Computed values

At the r2SCAN level, an In atom (bonded to 6 O; 3.18 Å from the defect) at two interstitial H from a split H2 (charge 0; as one H on metal and a hydroxyl; the metals nearest to either H are In at 1.8 Å, Zn at 2.3 Å, In at 2.6 Å, In at 2.8 Å and In at 3.2 Å) in indium zinc oxide (amorphous, 5 In per 1 Zn) (remark: such values missed their lab check, which had only other elements; a learned potential made the glass) shows a C_Q(¹¹⁵In) of -254 MHz and a ηQ of 0.26.
According to r2SCAN, an In atom (neighbours O at 2.08, 2.13, 2.16 and 2.20 Å; H at 1.99 Å; nearest metal Ga at 3.04 Å; 1.99 Å from the defect) at an O vacancy holding one H (charge +1; as H on metal; the missing O was bonded to 4 In; nearest metals In at 2.1 Å, In at 2.1 Å, In at 2.4 Å, In at 2.5 Å and Ga at 3.4 Å) in indium gallium oxide (amorphous, 2 In per 1 Ga) (remark: such values missed their lab check, which had only other elements; a learned potential made the glass) has a C_Q(¹¹⁵In) of -254 MHz and a ηQ of 0.20.
At the HSE06 on r2SCAN geometries level, an In atom (bonded to 6 O at 2.14 to 2.27 Å) in indium zinc oxide (amorphous, 2 In per 1 Zn) (no defects, quench #6) (remark: such values missed their lab check, which had only other elements; a learned potential made the glass) shows a C_Q(¹¹⁵In) of -138 MHz.
According to r2SCAN, an In atom (with a share of the trapped electrons; neighbours O at 2.10, 2.25, 2.26 and 2.44 Å; nearest metal In at 3.04 Å; 1.68 Å from the defect) at an O vacancy (charge 0; the missing O was bonded to 4 In; nearest metals In at 1.7 Å, In at 2.3 Å, In at 2.6 Å, In at 2.7 Å and Ga at 2.9 Å) in indium gallium oxide (amorphous, 3 In per 1 Ga) (remark: such values missed their lab check, which had only other elements; a learned potential made the glass; it may ionize in a larger cell; the sign means little, as η is near 1) has a C_Q(¹¹⁵In) of 212 MHz and a ηQ of 0.91.